Computed values

Ti5Pt3 (Cmmm)
functional: PET-MAD-S 1.6 (machine-learned potential)
minimum optical phonon frequency ω_min at the Γ point (imaginary modes negative): 60.95 cm⁻¹

NiAg3 (Pm-3m)
functional: LDA
formation enthalpy: 0.18 eV/atom

SrBaCs2Cl6 (P4/m, tetragonal)
functional: PBEsol+D3
cell volume per atom: 36.0 Å3/atom

Al2Cd3ZnSr2Si2 (C2, monoclinic)
functional: PET-OMAD-S (machine-learned potential)
cell volume per atom: 21.6 Å3/atom

TiMnRhSn (F-43m)
functional: GGA-PBEsol
remark: doubtful: the gap is so narrow that the bands may be crossed or inverted
theoretical bandgap energy: 0.03 eV

K2RbCsBr4 (P2/m, monoclinic)
functional: PET-OMat-S+D3(BJ) (machine-learned potential)
minimum optical phonon frequency ω_min at the Γ point (imaginary modes negative): 29.65 cm⁻¹

NiIrSi4 (P4/mmm, tetragonal)
functional: GGA-PBEsol
C33: 241.3 GPa
C44: 81.84 GPa
VRH Poisson's ratio: 0.365
isotropic aggregate VP: 5.961 km/s
transverse wave speed cT in a polycrystalline solid: 2.752 km/s
Debye temperature (elastic): 382.1 K

KIBr2 (R-3m, rhombohedral)
functional: HSEsol
electron band mass: 0.70 m₀

MgZrFe4 (F-43m)
functional: optB88-vdW
cell volume per atom: 13.7 Å3/atom

L21 InNi2Ti
functional: r²SCAN
remark: without LO-TO splitting
highest phonon wavenumber at q = 0 (without LO–TO splitting): 226 cm⁻¹

Al2PNbO8 (Cmmm, orthorhombic)
functional: GGA-PBEsol
cell volume per atom: 9.1 Å3/atom

ZnCd2MgO4 (Imma, orthorhombic)
functional: r²SCAN
orientationally averaged effective hole mass (harmonic average): 0.781 m₀